{"formula": "La3BiO6", "sg": "R-3", "xc": "r²SCAN", "density [g/cm³]": 6.61, "energy above competing phases [meV/atom]": 56, "cohesive energy [eV/atom]": 6.17}
{"formula": "Pd6CuTe (palladium copper telluride)", "sg": "Fm-3m, cubic", "xc": "r²SCAN", "density [g/cm³]": 11.20, "energy above competing phases [meV/atom]": 72, "cohesive energy [eV/atom]": 3.96, "states at Fermi level [per eV per atom]": 0.92}
{"formula": "cubic MgO2", "xc": "r²SCAN", "density [g/cm³]": 3.31, "energy above competing phases [meV/atom]": 121, "cohesive energy [eV/atom]": 4.33, "expt.": "density 3.3 g/cm³, cohesive energy 303.6 kcal/mol (single crystal, atomization enthalpy at 298.15 K)"}
{"formula": "LiMnSnO4 (lithium manganese tin oxide)", "sg": "Imma, orthorhombic", "xc": "r²SCAN+U", "density [g/cm³]": 5.03, "energy above competing phases [meV/atom]": 39}